DFT results

Crystal, Case, Functional, Remark, Result
T-phase (P42/nmc) HfO2 (100) film with 8 layers of metal ions and vacuum on both sides, "indexed with a = 3.6 Å, b = 3.6 Å, c = 5.2 Å, coverage of 4 H2O per 37 Å² on each surface", PBEsol on r2SCAN+rVV10 geometries, not checked against measurements; it may have no barrier to the lower form; only metastable, "relative energy (references: bulk monoclinic P21/c and free H2O, 0 K) -37.3 meV per cation"
Mo adatom on a free-standing 1H-WSe2 monolayer with a V_Se2 column vacancy (top and bottom Se of the same column missing), -, rev-vdW-DF2 on r2SCAN+rVV10 geometries, the same calculation in r2SCAN+rVV10 missed its lab check, "binding energy at the most stable site, relative to the free atom (positive = bound) 4.14 eV; transition-state energy relative to the isolated atom, for passage through the sheet -2.08 eV; relative energy of the deepest site (zero: adatom on pristine sheet) -3.31 eV; transition-state energy for passing through the sheet, relative to an adatom on the pristine sheet -1.25 eV"